Calculations on a neutral Al-on-Au antisite defect (Al$_\text{Au}$) (12-fold site) in Au$_{7}$Al$_{3}$ (space group No. 186) (40-atom supercell, Al-rich conditions) with PBEsol (remark: doubtful) yield a formation enthalpy of -0.24 eV. With PET-OMat-S (machine-learned potential), we obtain for a neutral Co-on-Fe antisite defect (Co$_\text{Fe}$) (site 1 of 2) in Fe$_{3}$Co$_{4}$ (space group No. 139) (35-atom supercell, Fe-rich conditions) a formation enthalpy of 0.40 eV. Calculations on a neutral Zn vacancy (next to 4 S) in Mg2Zn4S5Te (space group P3) (36-atom cell, from the pure elements) with r²SCAN yield a formation enthalpy of 4.68 eV. With rMS-RPBEl, we obtain for a neutral Ca vacancy (V$_\text{Ca}$) in BaCaAu$_{2}$Sb$_{2}$ (space group No. 164) (pure-element reservoirs, 24-atom supercell) (remark: doubtful: it includes the strain energy of another functional's geometry) a formation enthalpy of 3.22 eV. Calculations on a neutral O vacancy in BaCuO2 (space group P3121) (36-atom cell, from the pure elements) with mBEEF (remark: doubtful: it includes the strain energy of another functional's geometry) yield a formation enthalpy of 2.05 eV. Calculations on neutral interstitial C (C$_\text{i}$) in Au$_{6}$InSn$_{3}$ (space group No. 36) (pure-element reservoirs, 40-atom supercell) with PET-OMat-S (machine-learned potential) yield a formation enthalpy of 3.41 eV. With HSE06, we obtain for a neutral Al vacancy (V$_\text{Al}$) (12-fold site) in Ti$_{2}$Co$_{3}$Al$_{3}$ (space group No. 99) (pure-element reservoirs, 32-atom supercell) (remark: doubtful: it includes the strain energy of another functional's geometry) a formation enthalpy of 2.17 eV. Calculations on a neutral Zn vacancy (V$_\text{Zn}$) (next to 3 S and 1 Se) in Hg$_{2}$Zn$_{2}$S$_{3}$Se (space group No. 6) (pure-element reservoirs, 32-atom supercell) with r²SCAN yield a formation enthalpy of 3.68 eV. Calculations on neutral interstitial Li (Li$_\text{i}$) in molybdenum trioxide (MoO$_{3}$) (space group No. 52) (32-atom supercell, Mo-rich conditions) with TM (remark: doubtful: it includes the strain energy of another functional's geometry) yield a formation enthalpy of -2.45 eV. With PBEsol+D3(BJ), we obtain for a neutral O vacancy (V$_\text{O}$) (next to 1 Mg, 2 Si and 1 Zn) in MgZn$_{3}$Si$_{2}$O$_{8}$ (space group No. 44) (pure-element reservoirs, 28-atom supercell) (remark: doubtful: it includes the strain energy of another functional's geometry) a formation enthalpy of 5.95 eV. With HSE06, we obtain for a neutral O interstitial in Sr2HfPtO6 (space group C2/m) (30-atom cell, from the pure elements) a formation enthalpy of 1.67 eV. Calculations on a neutral O vacancy (V$_\text{O}$) in K$_{2}$MgC$_{2}$O$_{6}$ (space group No. 166) (pure-element reservoirs, 44-atom supercell) with LDA (remark: doubtful: it includes the strain energy of another functional's geometry) yield a formation enthalpy of 5.55 eV. Calculations on a neutral As-on-In antisite defect (As$_\text{In}$) (site 2 of 4) in In$_{2}$PAs (space group No. 8) (pure-element reservoirs, 32-atom supercell) with PBEsol yield a formation enthalpy of 1.69 eV. Calculations on a neutral Li interstitial in Ca4BiTe2I (space group I4/mmm) (32-atom cell, from the pure elements) with r²SCAN (remark: doubtful: it includes the strain energy of another functional's geometry) yield a formation enthalpy of 0.77 eV. With PBEsol, we obtain for a neutral Te-on-Zn antisite defect (Te$_\text{Zn}$) (site 1 of 3) in Cd$_{3}$Zn$_{3}$S$_{4}$Te$_{2}$ (space group No. 8) (pure-element reservoirs, 36-atom supercell) a formation enthalpy of 2.31 eV. With r2SCAN+D3(BJ), we obtain for a neutral Ga vacancy (V$_\text{Ga}$) (site 1 of 6) in InGa$_{6}$P$_{5}$As$_{2}$ (space group No. 160) (pure-element reservoirs, 42-atom supercell) a formation enthalpy of 4.75 eV.